Calculated properties

Q: What does PBEsol give for W7Ge (Pm-3)?
A: The electronic density of states near the Fermi level (within about 0.2 eV) is 0.516 states/eV per atom, the isotropic shear modulus μ (Hill approximation) is 121.1 GPa, the polycrystalline Young's modulus (Hill) is 319.7 GPa, the elastic modulus C11 is 578.9 GPa, the elastic modulus C12 is 155.3 GPa and the elastic modulus C44 is 81.77 GPa.

Q: What does PBEsol give for AuSn2 (R-3m)?
A: The lowest zone-center optical phonon frequency (negative if imaginary) is 98.97 cm-1.

Task: estimate the PBEsol+D3(BJ)-ATM result for MgCu2SiSe4 (I-42m).
Answer: elastic modulus C33 86.56 GPa, elastic modulus C44 32.59 GPa, Poisson's ratio (Hill) 0.356, polycrystalline longitudinal sound velocity 4.620 km s⁻¹, transverse acoustic velocity v_T in polycrystalline form 2.183 km s⁻¹ and Debye temperature (elastic) 265.3 K

Q: What does r2SCAN give for TiRhNi2 (P4/mmm)?
A: The net magnetic moment μ is 0.2 Bohr magnetons per atom.

Q: What does HSE06 give for V2Au (P-1)?
A: The average volume per atom is 15 Å³ per atom.

Task: estimate the PET-MAD-S 1.6 (machine-learned potential) result for In4GaAs5 (I-4).
Answer: formation energy per atom -0.4 eV/atom

Q: What does PBEsol give for Zn4SSeTe2 (P3m1)?
A: The elastic modulus C13 is 33.83 GPa, the elastic modulus C33 is 114.3 GPa, the elastic modulus C44 is 21.38 GPa, the Poisson's ratio (Hill) is 0.305, the polycrystalline longitudinal sound velocity is 4.145 km s⁻¹ and the transverse acoustic velocity v_T in polycrystalline form is 2.195 km s⁻¹.

Task: estimate the HSE06 result for GaTeH (P-1).
Answer: theoretical bandgap 1.6 eV

Task: estimate the HSE06 result for Cu2HgGeSe2Te2 (Fmm2) (under biaxial strain of +0.8% in the (010) plane) (remark: doubtful).
Answer: theoretical direct band gap 0.369 eV

Task: estimate the PBEsol+D3 result for Cd2SnSiP4 (I-4) (lattice parameters set to Hg2SnSiP4 values).
Answer: theoretical bandgap 1.3 eV

Q: What does r2SCAN give for MgYPdCu (F-43m)?
A: The electronic density of states near the Fermi level (within about 0.2 eV) is 0.612 states/eV per atom, the mean Fermi speed is 6.127 10⁵ m/s, the isotropic shear modulus μ (Hill approximation) is 21.51 GPa, the polycrystalline Young's modulus (Hill) is 59.49 GPa, the elastic modulus C11 is 118.3 GPa and the elastic modulus C12 is 67.39 GPa.

Task: estimate the r2SCAN result for RbNa2AuO2 (Pnnm) (remark: without LO-TO splitting).
Answer: ω_max(Γ) 610 cm-1

Q: What does LDA give for Zn2P (C2/m)?
A: The theoretical bandgap is 0.0 eV.

Q: What does HSEsol give for HfPtO4 (I41md)?
A: The elastic modulus C13 is 218.8 GPa, the elastic modulus C33 is 449.4 GPa, the elastic modulus C44 is 102.0 GPa, the Poisson's ratio (Hill) is 0.338, the polycrystalline longitudinal sound velocity is 6.062 km s⁻¹ and the transverse acoustic velocity v_T in polycrystalline form is 2.998 km s⁻¹.

Task: estimate the optB88-vdW result for LuZr3In2 (P-3m1).
Answer: electronic density of states near the Fermi level (within about 0.2 eV) 1.024 states/eV per atom

Task: estimate the PBEsol result for Ag4S3O3 (P1) (ε_biax = +2% in the (100) plane, all other strains zero) (remark: without LO-TO splitting).
Answer: ω_max(Γ) 509 cm-1

Q: What does rVV10 give for YSeI (Pmmn) (remark: doubtful)?
A: The effective mass of electrons is 0.65 m₀.

Task: estimate the DD-r2SCANH result for SbAsS2F2 (Pmn2_1).
Answer: theoretical direct band gap 2.396 eV

Q: What does PBEsol give for HfTi2Hg3 (P4/mmm)?
A: The formation energy per atom is -0.1 eV/atom.

Q: What does PBEsol give for Pt5Sn (C2/m) (remark: without LO-TO splitting)?
A: The ω_max(Γ) is 190 cm-1.

Q: What does r2SCAN give for Ru5Ni (P-6m2) (+1.2% uniaxial strain along [1-100])?
A: The electronic density of states near the Fermi level (within about 0.2 eV) is 0.922 states/eV per atom, the strain energy is 2.587 meV per atom and the axial stress under uniaxial loading (tensile positive) is 5.295 GPa.

Q: What does r2SCAN give for Ir4As4Te3Se (R3)?
A: The formation energy per atom is -0.5 eV/atom.

Q: What does PBEsol give for Ca6Te2S3Se (C2) (remark: without LO-TO splitting)?
A: The ω_max(Γ) is 259 cm-1.

Task: estimate the r2SCAN result for CaAgPO4 (I-4).
Answer: formation energy per atom -2.3 eV/atom

Q: What does OFR2 give for MoB-type tungsten monoboride (remark: doubtful: it includes the strain energy of another functional's geometry)?
A: The formation energy per atom is -0.4 eV/atom.
Measurements on it find a formation enthalpy of -63 kJ/mol (α, tetragonal Bg α-MoB-type, 298 K).

Q: What does BEEF-vdW give for MgTiPd2 (Fm-3m)?
A: The lowest zone-center optical phonon frequency (negative if imaginary) is 100.3 cm-1.

Q: What does PBEsol give for CsPdI3 (C2/m)?
A: The formation energy per atom is -0.9 eV/atom.

Q: What does PBEsol give for Ca2Ga3Al (Cm)?
A: The electronic density of states near the Fermi level (within about 0.2 eV) is 0.351 states/eV per atom, the isotropic shear modulus μ (Hill approximation) is 36.85 GPa, the polycrystalline Young's modulus (Hill) is 90.49 GPa, the directionally averaged bare plasma frequency is 3.490 eV, the bulk resistivity × MFP, directional mean is 23.47 10⁻¹⁶ Ω m² and the Poisson's ratio (Hill) is 0.228.

Task: estimate the PBEsol result for BaPbTe2 (R-3m).
Answer: formation energy per atom -1.1 eV/atom

Q: What does MACE-MPA-0 (machine-learned potential) give for HfAuCuAl (F-43m)?
A: The polycrystalline longitudinal sound velocity is 3.869 km s⁻¹, the transverse acoustic velocity v_T in polycrystalline form is 1.640 km s⁻¹ and the Debye temperature (elastic) is 216.8 K.

Task: estimate the LDA result for KTlTeSe4 (Cm).
Answer: formation energy per atom -0.4 eV/atom

Q: What does vdW-DF2 give for CuIn2AsTe2 (I-4m2)?
A: The formation energy per atom is -0.3 eV/atom.